First-principles data

SnPbSeTe [P4/mmm] by PET-OMat-S (machine-learned potential) → V/N 31.8 A^3/atom
NbNI, free-standing 2D crystal by PBE+D3(BJ) → E_vac − E_F 3.66 eV
AgPd [Pmmm], 3 + 3 superlattice by DFT (PBE) (remark: doubtful) → electronic DOS in a window of about ±0.4 eV centered on the Fermi energy 0.676 states/eV per atom
InBiPBr, free-standing 2D crystal, two layers, turned 180°, Bi over Br by PBE+D3(BJ) → unit cell dimension a 3.990 Å, mean nearest-neighbour distance 2.831 Å, height difference Δz between the highest and lowest atoms 13.74 Å, center-to-center interlayer distance 8.685 Å
H2CaCdO2Cl2 [P3m1], 1 + 1 superlattice by r2SCAN meta-GGA → crystallographic density D_x 3.452 g/cm^3, mean nearest-neighbour distance 1.731 Å, unit cell dimension a 3.780 Å, lattice parameter c 10.01 Å, Cd–neighbour distance averaged over the 3 closest atoms 2.295 Å, Ca–neighbour distance averaged over the 3 closest atoms 2.309 Å
InGaAl2AsP2Sb [Pm, No. 6], 1 + 1 superlattice by PBE+D3(BJ) (remark: doubtful: the gap is so narrow that the bands may be crossed or inverted) → calculated band-gap energy 0.11 eV
Mg2SeS [P4/nmm, No. 129], 2 + 2 superlattice by DFT (PBE) → V/N 19.9 A^3/atom
AgCuNiSn [Pm], 2 + 2 superlattice by r2SCAN meta-GGA → electronic DOS in a window of about ±0.4 eV centered on the Fermi energy 0.413 states/eV per atom
intermetallic SrNaInHg [P4/nmm, No. 129], 1 + 1 superlattice by r2SCAN meta-GGA → crystallographic density D_x 6.058 g/cm^3, mean nearest-neighbour distance 3.338 Å, unit cell dimension a 5.372 Å, lattice parameter c 8.092 Å, In–neighbour distance averaged over the 8 closest atoms 3.386 Å, Hg–neighbour distance averaged over the 8 closest atoms 3.341 Å
indium sulfide InS, free-standing 2D crystal by DFT-LDA (remark: doubtful: it includes the strain energy of another functional's geometry) → formation energy per atom -0.56 eV per atom
MoSeTe, free-standing 2D crystal, two layers, turned 180°, Te over Mo by vdW-DF → bilayer E_bind per unit area 0.264 J m-2
indium selenide InSe, free-standing 2D crystal by PBE+D3 → calculated lowest direct band-gap energy E_dir 1.718 eV